DFT results

compound	space group	system	theory	result
Mn2WO6	Cmce	-	PBE+U	unit-cell parameter a 5.435 Å; unit cell dimension b 15.35 Å; cell length c 4.978 Å
PbSiSn2	Pmm2	-	PBEsol	unit-cell parameter a 4.452 Å; unit cell dimension b 4.510 Å; cell length c 6.407 Å; crystallographic density Dx 6.101 g cm⁻³; mean nearest-neighbour (NN) spacing 2.703 Å; shortest Pb–neighbor distance in the first coordination shell 2.705 Å
GeN4Sn2	I-42d	at 8 GPa	PBE	unit-cell parameter a 7.227 Å; cell length c 6.672 Å; crystallographic density Dx 6.978 g cm⁻³; mean nearest-neighbour (NN) spacing 1.927 Å; shortest Sn–neighbor distance in the first coordination shell 2.087 Å; longest center-to-vertex distance in the Sn coordination polyhedron 2.138 Å
BLaZn3	Pm-3m	at 4 GPa	PBE	unit-cell parameter a 4.384 Å; crystallographic density Dx 6.817 g cm⁻³; mean nearest-neighbour (NN) spacing 2.373 Å; mean Zn-site bond distance (CN = 2) 2.192 Å
Co5NbRuTa	Pmm2	at 5 GPa	r²SCAN	unit-cell parameter a 3.622 Å; unit cell dimension b 3.638 Å; cell length c 7.272 Å; crystallographic density Dx 11.60 g cm⁻³; mean nearest-neighbour (NN) spacing 2.538 Å; shortest Nb–neighbor distance in the first coordination shell 2.534 Å
Cd2SeTe3Zn2	R3m	-	PBE	unit-cell parameter a 4.447 Å; cell length c 43.72 Å; crystallographic density Dx 5.438 g cm⁻³; mean nearest-neighbour (NN) spacing 2.681 Å
Mo2S3Se	P3m1	-1% uniaxial strain along [1-100]	PBE+D3(BJ)	unit-cell parameter a 3.157 Å; cell length c 12.25 Å; crystallographic density Dx 5.730 g cm⁻³; mean nearest-neighbour (NN) spacing 2.414 Å; shortest Mo–neighbor distance in the first coordination shell 2.389 Å; longest center-to-vertex distance in the Mo coordination polyhedron 2.519 Å
O8Ti2VW	Pm	-	PBEsol	unit-cell parameter a 4.652 Å; unit cell dimension b 2.888 Å; cell length c 9.320 Å; crystallographic density Dx 6.081 g cm⁻³; mean nearest-neighbour (NN) spacing 1.921 Å; conventional unit cell angle β 90.68 °